Computed values

## BaGe2As2 (space group P42mc), Te substituting for As, 1 in 16
LDA results
remark: doubtful: it includes the strain energy of another functional's geometry
substitution energy: 0.15 eV

## PdTe2 (space group P-3m1), Fe substituting for Pd, 1 in 9
r2SCAN+rVV10 results
substitution energy: 1.07 eV

## titanite-type CaGe₂O₅ (space group No. 15), Ca-site Sn, 1/4 substitution
vdW-DF2 results
remark: doubtful: it includes the strain energy of another functional's geometry
substitution energy: 5.19 eV

## Au₂CuIn (space group No. 119), In-site Pb, 1/9 substitution
PBEsol results
substitution energy: 0.95 eV

## YZrN₂ (space group No. 123), Y-site Ti, 1/8 substitution
r2SCAN+SOC results
substitution energy: 0.49 eV

## CaScCuS3 (space group Cmcm), Sr substituting for Sc, 1 in 6
r2SCAN results
substitution energy: 1.63 eV

## Ga₆Al₂NP₇ (space group No. 160), P-site Se (site 3 of 7), 1/21 substitution
LDA results
remark: doubtful: it includes the strain energy of another functional's geometry
substitution energy: 0.38 eV

## CaZnSbH (space group R3m), Sn substituting for Sb, 1 in 8
PBEsol results
substitution energy: 0.92 eV

## NiAs-type aluminum arsenide (space group No. 194), Al-site Ga, 1/24 substitution
PBEsol results
substitution energy: 0.63 eV

## Ag₂CdSnSe₄ (space group No. 121), Se-site Cl, 1/20 substitution
PBEsol results
remark: doubtful
substitution energy: -0.20 eV

## Hf₂TaMoSi₂ (space group No. 26), Ta-site vanadium, 1/4 substitution
r2SCAN results
substitution energy: 0.06 eV

## Hf4N5 (space group I4/m), C substituting for N (4-fold site), 1 in 20
vdW-DF results
remark: doubtful: it includes the strain energy of another functional's geometry
substitution energy: 2.62 eV